Computed values

When an ordered monolayer of the thiol C2H6S (R-SH → RS* + ½ H2, R = ethyl) on clean Cu(111) (molecules packed at 5.21 per nm², 2 to a cell) is calculated with rev-vdW-DF2 (remark: not checked against measurements; without the metal adatoms that real thiolates bind), the reaction energy per molecule relative to the uncoated surface and gas-phase molecules (negative = favorable) is -1.18 eV and the ΔE_rxn per unit area (vs uncoated surface + gas, negative if exothermic) is -6.1 eV/nm².